Computed values

Within rev-vdW-DF2//r²SCAN+rVV10, the reaction Me* → CH2* + H* (ligand's decomposition on a metal; following CH4 → Me* + H) on Ru(0001) clean surface (surface cell area 1.01 nm²) is found to have an energy barrier of 0.43 eV and an energy barrier of the reverse step of 0.59 eV. Within r²SCAN+rVV10, W on Hf's site in free-standing monolayer 1T-HfS2 (remark: such values missed their lab check) is found to have a (-/0) CTL above the VBM of 1.12 eV, a (-/0) CTL below the CBM of 0.51 eV and an ε(0/-1) vs. vacuum of -5.59 eV. An In atom (bonded to 5 O; 3.83 Å from the defect) at interstitial H (charge -1; as a hydroxyl; nearest metals Ga at 2.4 Å, In at 2.5 Å, Zn at 2.5 Å, In at 2.8 Å and In at 2.8 Å) in amorphous InGaZnO4 (cooled at 270 K/ps) was studied in DFT-r2SCAN (remark: not checked against measurements; a learned potential made the glass; metals trap two of the electrons, and in HSE06 such forms are almost never as stable as charge +1; includes a lasting rearrangement of the glass; without the cell's charged background, about 0.2 eV higher per unit of positive charge; with the core hole its sign may differ), where its initial-state contribution to the In 1s binding energy shift from the average over In atoms in the defect-free film equals 0.51 eV and its change in the atom's initial-state In 1s binding energy on introducing the defect equals 0.01 eV. An In atom (with a share of the trapped electrons; neighbours O at 2.11, 2.20, 2.32 and 2.56 Å; nearest metal In at 2.90 Å; 4.99 Å from the defect) at an O vacancy holding one H (charge -1; as H on metal; the missing O was bonded to 3 In and 1 Zn; nearest metals Zn at 1.9 Å, In at 2.2 Å, In at 2.2 Å, In at 2.8 Å and Zn at 3.5 Å) in amorphous 2:1:1 indium-gallium-zinc oxide was studied in r²SCAN ΔSCF (remark: not checked against measurements; a learned potential made the glass; it may ionize in a larger cell; metals trap two of the electrons, and in HSE06 such forms are almost never as stable as charge +1; without the cell's charged background, about 0.2 eV higher per unit of positive charge), where its ΔBE(In 3d) relative to the In mean in the defect-free film equals -0.35 eV. The band of the N-H stretch of weakly hydrogen-bonded NH bonded to three Al (one mode per cell) at the reacting site after the step N-H* + HfCl4 → N-HfCl3* + HCl on AlN(10-10), with one NH2 on each top Al and one H on each top N (0.9 nm² cell) was studied in DFT-PBEsol (remark: not checked against measurements; the product may have lower forms; rough, from few k-points), where its per-cell infrared absorption intensity summed over x and y in the surface plane equals 75 km/mol. Al–amidinate cleavage on Al/Sc-terminated Al3Sc(111) (Al(N(CH3)2)2(Me-amd)* → Al(N(CH3)2)2* + Me-amd*) (Me-amd: N,N'-dimethylacetamidinate) was studied in r²SCAN+rVV10//rev-vdW-DF2 (remark: this method puts whole depositions too far uphill), where its reaction energy for separately adsorbed reactants and products equals -0.30 eV. CHNH2_ads → CNH2_ads + H_ads on silicon-terminated tetragonal WSi2(112) was studied in harmonic transition-state theory on optB88-vdW//rev-vdW-DF2 (remark: the same calculation in rev-vdW-DF2 missed its lab check on barriers; the surface itself rearranges), where its base-10 logarithm of the forward reaction rate constant in s⁻¹ at 200 °C equals 4.0, its base-10 logarithm of the forward reaction rate constant in s⁻¹ at 300 °C equals 5.7 and its base-10 logarithm of the forward reaction rate constant in s⁻¹ at 400 °C equals 6.8. An O atom (bonded to 4 In; 2.81 Å from the defect) at interstitial H (charge -1; as H on metal; nearest metals Zn at 1.7 Å, In at 2.0 Å, Zn at 2.7 Å, In at 2.8 Å and In at 3.2 Å) in indium zinc oxide (amorphous, 2 In per 1 Zn) was studied in DFT-r2SCAN (remark: not checked against measurements; a learned potential made the glass; usually not the lowest form at this charge; without the cell's charged background, about 0.2 eV higher per unit of positive charge; with the core hole its sign may differ), where its initial-state contribution to the O 1s binding energy shift from the average over O atoms in the defect-free film equals -0.25 eV and its change in the atom's initial-state O 1s binding energy on introducing the defect equals -0.06 eV. the bond scission of adsorbed MoOF that gives MoO* and F* on molybdenum (321) was studied in rev-vdW-DF2 (remark: this method puts whole depositions too far uphill), where its reaction energy for separately adsorbed reactants and products equals -0.49 eV. A C atom (bonded to 3 H and O) of intact adsorbed MeOH on pristine monoclinic ZrO2(-111) (adsorbed at an areal density of 0.75/nm²) was studied in PBEsol ΔSCF on r²SCAN+rVV10 geometries (remark: not checked against measurements), where its C 1s binding energy shift relative to C bonded to 3 H and O in gas-phase methanol equals -0.86 eV. Within PBE0-D3(BJ), gaseous GaH3(py) (py: pyridine) is found to have a total dipole moment of 6.55 D, a HOMO eigenvalue of -7.21 eV, a theoretical HOMO-LUMO separation of 5.27 eV, a zero-point vibrational correction of 293.0 kJ mol⁻¹, a standard-state entropy at 298 K of 368 J/(mol K) and a harmonic IR peak position of the most intense band of 1909 cm⁻¹. the aqueous species RuF3(OH)2(H2O)⁻ (octahedral, spin multiplicity 3) was studied in ωB97M-V/SMD//B3LYP-D4 with no outer waters, where its IAO partial charge of Ru equals 1.78 e, its average net charge per F ligand from IAO population analysis equals -0.66 e, its IAO group charge averaged over the hydroxide ligands equals -0.49 e, its net charge on the water ligand from IAO population analysis equals 0.17 e, its IAO partial charge of the most positively charged hydrogen atom equals 0.442 e and its integrated spin density on Ru equals 1.64. B2LuRu3 [P6/mmm] was studied in LAK (remark: not checked against measurements; the lattice has imaginary phonons at 295 K in one or more functionals), where its (ρ₀λ)_a, constant mean free path equals 13.5 ×10⁻¹⁶ Ω m², its resistivity–mean free path product for transport along c, constant-λ approximation equals 8.36 ×10⁻¹⁶ Ω m² and its ρλ averaged over directions at constant λ equals 11.2 ×10⁻¹⁶ Ω m². Within transition-state theory on CCSD(T)//PBE0-D3(BJ), the gas-phase reaction BH2(SMe) → BH + MeSH (remark: not checked against measurements; the saddle lies below the separated products) is found to have a base-10 logarithm of the high-pressure limiting rate constant (in s⁻¹) at 200 °C of -32.0, a base-10 logarithm of the high-pressure limiting rate constant (in s⁻¹) at 300 °C of -24.0 and a base-10 logarithm of the high-pressure limiting rate constant (in s⁻¹) at 400 °C of -18.4. layered hexagonal (held flat) AlN with La on 4.17% of the cation sites (stress-free, one quasi-random Al46La2N48 cell) was studied in DFT (LDA) (remark: not checked against measurements), where its E − Ewz equals 225.8 meV per formula unit. Within PBE0-D3(BJ)//ωB97X-D3(BJ), the dissociative (e,2e) reaction of gas-phase H2SO4 leading to neutral HOSO3 and the H⁺ ion (parent molecule: sulfuric acid) (remark: not checked against measurements) is found to have a 0 K thermochemical threshold energy of 18.05 eV. NiP3Si2 [Imm2] (DFT-r2SCAN optimised structure, a0 < c0 < b0) was studied in LAK, where its ballistic-limit conductance per cross-sectional area, current crossing the (111) plane equals 0.264 ×10¹⁵ S/m². Within HSE06 on r²SCAN geometries, an In atom (neighbours O at 2.04, 2.07, 2.11 and 2.14 Å; nearest metal Ga at 3.26 Å; 2.46 Å from the defect) at an O vacancy (charge +1; the missing O was bonded to 3 In and 1 Ga; nearest metals Ga at 1.9 Å, In at 2.3 Å, In at 2.5 Å, In at 2.8 Å and In at 3.5 Å) in amorphous In-Ga-Zn oxide (In:Ga:Zn = 10:1:1) (remark: a learned potential made the glass; this form is never the stable one in HSE06) is found to have a s-projected atomic spin population (PAW sphere) of 0.006 electrons, a spin-up minus spin-down p occupancy of the atom's PAW sphere of 0.006 electrons and a local d spin magnetization in the PAW sphere of 0.005 electrons. Within HSE06 on r²SCAN geometries, a Ga atom (bonded to 4 O; 3.96 Å from the defect) at an O vacancy (charge 0; the missing O was bonded to 4 Zn; nearest metals Zn at 1.6 Å, Zn at 1.7 Å, Zn at 1.7 Å, Zn at 1.9 Å and Zn at 3.7 Å) in gallium zinc oxide (amorphous, 1 Ga per 5 Zn) (remark: such values missed their lab check; a learned potential made the glass) is found to have a ⁷¹Ga NMR quadrupolar coupling parameter C_Q of 24.3 MHz. one Cr atom on free-standing monolayer 1H-MoS2 with three empty S columns about one ring was studied in rev-vdW-DF2 on r²SCAN+rVV10 geometries (remark: not checked against measurements; assumes that the spin changes freely; leaving the opening costs more), where its barrier to cross the sheet from its landing position equals 0.87 eV. The added Rh atom (originally bonded to 3 Rh) carrying 2 acac on Rh(111) with an adatom (surface unit cell of 1.55 nm²) was studied in r²SCAN+rVV10 (remark: its electronic state is in doubt; r2SCAN+rVV10's magnetism here may be an artefact), where its Bader partial charge on the rhodium atom equals 0.89 e, its net Bader charge of all ligands equals -1.65 e, its displacement of the Rh atom away from the surface equals 0.29 angstrom, its minimum bond length of the Rh atom to the surface equals 2.63 angstrom and its Nb(Rh–surface), remaining equals 2. An In atom (with a share of the trapped electrons; neighbours O at 2.09, 2.26, 2.29 and 2.35 Å; nearest metal Ga at 2.75 Å; 3.53 Å from the defect) at interstitial H (charge -1; as a hydroxyl; nearest metals In at 2.6 Å, Ga at 2.8 Å, Ga at 2.8 Å, In at 2.9 Å and Ga at 3.0 Å) in indium gallium oxide (amorphous, 3 In per 1 Ga) was studied in LAK ΔSCF on r²SCAN geometries (remark: not checked against measurements; a learned potential made the glass; it may ionize in a larger cell; metals trap two of the electrons, and in HSE06 such forms are almost never as stable as charge +1; without the cell's charged background, about 0.2 eV higher per unit of positive charge), where its ΔBE(In 3d) relative to the In mean in the defect-free film equals -0.62 eV. a-Al2O3/a-InGaZn4O7 interface with a nearby oxygen vacancy (depth in a-InGaZn4O7 = 1.0 Å, relative to interface 1) was studied in TASK (remark: one site in one model; one charge is only metastable; the glass itself may hold the carrier; a lower structure may be missing; the same calculation in HSE06 missed its lab check), where its defect level (+2/+1) above EV of a-InGaZn4O7 equals 2.41 eV. the gas-phase dissociative ionization e⁻ + GeH2(NMe3) → GeH(NMe3)⁺ + H + 2 e⁻ was studied in ωB97M-V//ωB97X-D3(BJ) (remark: not checked against measurements), where its 0 K thermochemical threshold energy equals 8.94 eV. Within a collision-limit estimate on r²SCAN-D4//PBE0-D3(BJ), the gas-phase reaction Mg(OiPr)2 → Mg(OiPr) + OiPr (remark: not checked against measurements) is found to have a log10(k∞,max/s⁻¹) at 200 °C of -22.1, a log10(k∞,max/s⁻¹) at 300 °C of -14.9 and a log10(k∞,max/s⁻¹) at 400 °C of -9.8. Within r²SCAN+rVV10, the reaction O-H* + MoO2Cl2 → O-MoO2Cl* + HCl (first ligand exchange) on Si(100)-(2×1), OH + H on every dimer, non-alternating (all OH on the same side of the dimer row) (surface cell area 1.18 nm²) is found to have a difference in zero-point energy between the transition state and the adsorbed state of -0.15 eV, a zero-point energy correction to the transition-state energy relative to the separated reactants of -0.10 eV, a zero-point energy correction to the adsorption energy before reaction of 0.05 eV and a zero-point correction to ΔE_rxn, from the separated reactants to the separated products of -0.11 eV. Within r²SCAN+rVV10, the etch step (*N)2(*NH)Sn(NH2) + HF(g) → (*N)2(*NH)SnF + NH3(g) (HF replacing NH2; Sn in place of the reacting Si atom) on (0001) face of beta-Si3N4 carrying 6.0 NH2 and 6.0 NH groups per square nanometer (1.50 nm² supercell) is found to have a length of the newly formed Sn–F bond in the product of 1.94 angstrom. the aqueous cleavage of the Sn-O bond of Sn(OH)3-OSn(OH)3 (a cluster model of SnO2) by HF2⁻ (3 further explicit waters, etchant at 1 mol/L, a path on which the metal first binds the new group) was studied in ωB97M-V/SMD//B3LYP-D4 (remark: this method missed its lab check; the metal has fewer neighbors than in many solids, so may react far more easily than its film; the metal may hold too few waters; ωB97M-V's barriers on metals are below measured ones; forms with a further bridge, which can be much lower, were left out), where its ΔG‡(25 °C, largest rise from reactants or any earlier minimum) equals 43.9 kJ mol⁻¹ and its log10 of the pseudo-first-order Eyring rate constant per bond in s⁻¹ at 25 °C and 1 mol/L etchant equals 5.1. Ru on Si's site in Si2ON2 [Cmc21] was studied in DD-RSH-CAM, where its nearest-neighbour Ru–O distance, charge state +2 equals 1.77 angstrom, its displacement of Ru from the lattice site in charge state +2 equals 0.10 angstrom, its nearest-neighbour Ru–O distance, charge state +1 equals 1.77 angstrom, its displacement of Ru from the lattice site in charge state +1 equals 0.15 angstrom, its nearest-neighbour Ru–O distance, charge state 0 equals 1.79 angstrom and its displacement of Ru from the lattice site in charge state 0 equals 0.21 angstrom. Mo(PF3)3 adsorbed on Si-terminated hexagonal MoSi2(10-11) was studied in rev-vdW-DF2, where its total net Bader charge summed over the adsorbate atoms equals -0.14 e, its Δφ on adsorption at 1.78 nm² per adsorbate equals 0.42 eV and its largest harmonic frequency of the adsorbed species equals 848 cm⁻¹. orthorhombic zirconium ruthenium phosphide (r2SCAN-relaxed structure, b < a < c) was studied in HSE06 + Boltzmann transport with a constant mean free path (remark: the same calculation in r2SCAN missed its lab check), where its nH(295 K) from the magnitude of the mean Hall coefficient equals 22.7 ×10²² cm⁻³ and its 295 K Hall mobility per nm of MFP equals 0.153 cm²/Vs. One HF molecule in hydrogenated amorphous silicon nitride (SiN:H) with 20% H (modelled as Si44N62H26) (at one cell's lowest site, centred 2.12 Å from the nearest atom of the undisturbed glass, closest contact H to N 1.61 Å) was studied in r²SCAN+rVV10 (remark: not checked against measurements; the glass is a bond-switching model; for the intact gas, which may also react with the glass), where its dissolution energy (referenced to the free gas, negative if favorable) equals -0.79 eV and its zero-point energy (ZPE) contribution to the energy of solution equals 0.06 eV.